Calculated properties

Task: estimate the HSE06 ΔSCF on r2SCAN geometries result for interstitial N next to interstitial N in wurtzite GaN (P63mc) (charge 0, atom: Ga with 5 N at 1.98 to 2.04 Å, 2.0 Å from the defect) (remark: such values missed their lab check, which had only other elements).
Answer: Ga 2p BE shift vs. pristine crystal -0.25 eV

Q: What does r2SCAN+rVV10 give for a freestanding ZnO thin film with (0001) orientation and 7 cation layers derived from the wurtzite structure (P63mc) (clean surface) (remark: not checked against measurements)?
A: The effective coordination number (ECN) in cation layer 1, counting from the positively polarised face is 3.0, the effective coordination number (ECN) in cation layer 2, counting from the positively polarised face is 3.8, the effective coordination number (ECN) in cation layer 3, counting from the positively polarised face is 3.9, the effective coordination number (ECN) in cation layer 4, counting from the positively polarised face is 3.9, the effective coordination number (ECN) in cation layer 5, counting from the positively polarised face is 3.9 and the effective coordination number (ECN) in cation layer 6, counting from the positively polarised face is 3.9.

Task: estimate the PBE0-D3(BJ) result for the gas-phase reaction CoCp(C2Me2)(CO) → CoCp(C2Me2) + CO (C2Me2: 2-butyne).
Answer: d_reactant(Co-C), leaving ligand 1.717 Å, Σ(Wiberg-Mayer bond orders) to the leaving ligand 0.99, relaxed force constant of the breaking bond 333 N/m, atoms-in-molecules (AIM) charge on the leaving ligand in the reactant -0.20 e and bond snapping energy (electronic, unrelaxed fragments) 148 kJ/mol

Task: estimate the r2SCAN+rVV10 result for the reaction P-O + HF → P-F + H-O of one molecule with one P-O bond in phosphorus-doped oxide (PSG) with 1 P per 8 Si (Si32P4O74 cell) (product of attack on P bonded to 4 O at one representative 1.57 Å bond, leaving O bonded to 1 P and 1 Si, 132° bond angle at that O) (remark: the glass is a bond-switching model).
Answer: q_Bader(attacked P) 3.79 e, Bader charge on the leaving O atom -1.46 e, Bader charge q of the F from the incoming molecule -0.82 e and q_Bader(transferred H) 0.66 e